DFT results

MgSc2MnO6 (R-3), (11-20) surface, thickness t = 5.3 Å
functional: r2SCAN+rVV10
conduction band minimum below the vacuum level: 4.6 eV

WPt2 (Cmcm), (001) surface, thickness t = 9.0 Å
functional: HSE03
density of states within about 0.2 eV of the Fermi energy: 0.466 states/eV per atom